gas-phase reaction HfCl4 + SiH3NHSiH3 → Hf(N(SiH3)2)Cl3 + HCl, second reactant: a molecular model of an imide bridge; surface modeled: silicon nitride by CCSD(T)//ωB97X-D3(BJ) (remark: not checked against measurements) => enthalpy of reaction at 298 K 49.4 kJ mol⁻¹
the gas-phase reaction AlF → Al + F by CCSD(T)//PBE0-D3(BJ) (remark: not checked against measurements) => reaction enthalpy at 298 K 669.6 kJ mol⁻¹